DFT results

diamond cubic Si [Fd-3m], Au on Si's site next to interstitial Na, charge -1, spin 1/2, about C1 symmetry; DD-PBE0 on HSE06 geometries; total spin population on the Au atoms 0.18 electrons; total spin population on the Na atoms 0.01 electrons; total spin population on the Si atoms 0.81 electrons
diamond (C), substitutional Au (Au(C)), charge 0, spin 3/2, about Td symmetry; PBEsol on HSE06 geometries; total spin population on the Au atoms 0.62 electrons; total spin population on the C atoms 2.37 electrons